Computed values

| crystal | symmetry | functional | result |
|---|---|---|---|
| RbTlSe3 | Cmc21 | HSE06 | calculated VBM–CBM gap 1.23 eV |
| AlBaNaF₆ | Pna2₁, no. 33 | r²SCAN | heat of formation -3.84 eV per atom |
| In₂Te | P3̄m1, no. 164 | r2SCAN+rVV10 | 11 component of the elastic stiffness tensor in Voigt notation 54.0 GPa; 12 component of the elastic stiffness tensor in Voigt notation 6.0 GPa; 13 component of the elastic stiffness tensor in Voigt notation 30.6 GPa; 33 component of the elastic stiffness tensor in Voigt notation 51.0 GPa; 44 component of the elastic stiffness tensor in Voigt notation 28.8 GPa; 14 component of the elastic stiffness tensor in Voigt notation -15.2 GPa |
| MnNi2Ir | I-4m2 | r²SCAN | optical absorption per unit volume of a small spherical particle in water between 400 and 700 nm 9.5 μm²/μm³; optical absorption per unit volume of a small spherical particle in water between 700 and 1350 nm 3.5 μm²/μm³ |
| Zn₈Sr₃Ba | P3m1, no. 156 | r²SCAN | unscreened plasma frequency 3.61 eV; vF,rms 4.70 ×10⁵ m/s; interconnect figure of merit ρλ 19.2 ×10⁻¹⁶ Ω m²; ħω_p,min 3.10 eV; maximum plasma frequency 3.84 eV; product of resistivity and electron mean free path along the most favourable axis 17.9 ×10⁻¹⁶ Ω m² |
| Al₂Co₃Hf | P3̄m1, no. 164 | r²SCAN | bulk modulus B0 164 GPa |
| B₂S₂O₉ | C2, no. 5 | r2SCAN+rVV10 | effective electron mass along a* 0.59 m_e; conduction-band effective mass along b 0.68 m_e; electron effective mass along [001] 0.71 m_e |
| SnIrYb | P6̄2m, no. 189 | r²SCAN | 11 component of the elastic stiffness tensor in Voigt notation 167 GPa; 12 component of the elastic stiffness tensor in Voigt notation 105 GPa; 13 component of the elastic stiffness tensor in Voigt notation 95.8 GPa; 33 component of the elastic stiffness tensor in Voigt notation 134 GPa; 44 component of the elastic stiffness tensor in Voigt notation 55.1 GPa |
| Pt₇Ni₂LaCa₂ | R3̄m, no. 166 | r²SCAN | cell volume per atom 17.8 Å3/atom |
| OsBa₂H₆ | Fm3̄m, no. 225 | r²SCAN | shear modulus of elasticity 21.6 GPa; E-modulus 56.1 GPa; Poisson ratio 0.30; mass per unit volume 5.98 g/cc; modulus of hydrostatic compression 46.1 GPa; universal anisotropy 0.30 |
| AlZnEr | P6₃/mmc, no. 194 | r²SCAN | imaginary part of the interband dielectric function at 3 eV 13; imaginary part of the interband dielectric function at 5 eV 8.1 |
| VOCl | Pmmn, no. 59 | r2SCAN+U+rVV10 | average spin moment per V atom including induced moments 2 μB |